{"formula": "amorphous InGaZnO₄", "case": "In atom (bonded to 5 O; to 4 O without the defect; 2.40 Å from the defect) at interstitial H (charge +1; as a hydroxyl; nearest metals In at 2.4 Å, In at 2.7 Å, Zn at 2.8 Å, Ga at 2.8 Å and In at 2.9 Å)", "xc": "r2SCAN", "remark": "not checked against measurements; a learned potential made the glass; without the cell's charged background, about 0.2 eV higher per unit of positive charge; with the core hole its sign may differ", "initial-state In 1s binding-energy shift (relative to its element's mean in the defect-free film) [eV]": 0.26, "initial-state In 1s binding-energy shift (relative to the same atom without the defect) [eV]": 0.34}
{"formula": "amorphous In₂O₃", "case": "In atom (bonded to 6 O; 3.11 Å from the defect) at interstitial H (charge -1; as H on metal; nearest metals In at 1.9 Å, In at 2.0 Å, In at 2.8 Å, In at 2.8 Å and In at 3.1 Å)", "xc": "r2SCAN", "remark": "not checked against measurements; a learned potential made the glass; usually not the lowest form at this charge; includes a lasting rearrangement of the glass; without the cell's charged background, about 0.2 eV higher per unit of positive charge; with the core hole its sign may differ", "initial-state In 1s binding-energy shift (relative to its element's mean in the defect-free film) [eV]": 0.04, "initial-state In 1s binding-energy shift (relative to the same atom without the defect) [eV]": 0.20}
{"formula": "amorphous multicomponent oxide with In, Ga and Zn cations in a mole ratio of 10:1:1", "case": "In atom (bonded to 6 O; to 7 O without the defect; 2.63 Å from the defect) at an O vacancy holding one H (charge +1; as H on metal; the missing O was bonded to 4 In; nearest metals In at 2.0 Å, In at 2.3 Å, In at 2.6 Å, In at 2.7 Å and Ga at 3.4 Å)", "xc": "r2SCAN", "remark": "not checked against measurements; a learned potential made the glass; without the cell's charged background, about 0.2 eV higher per unit of positive charge; with the core hole its sign may differ", "initial-state In 1s binding-energy shift (relative to its element's mean in the defect-free film) [eV]": 0.12, "initial-state In 1s binding-energy shift (relative to the same atom without the defect) [eV]": 0.07}
{"formula": "amorphous multicomponent oxide with In, Ga and Zn cations in a mole ratio of 3:1:1", "case": "In atom (neighbours O at 2.09, 2.15, 2.17, 2.20 and 2.30 Å; nearest metal In at 3.20 Å), pristine, quenched model 3", "xc": "r2SCAN", "remark": "not checked against measurements; a learned potential made the glass", "initial-state In 1s binding-energy shift (relative to its element's mean in the defect-free film) [eV]": 0.51}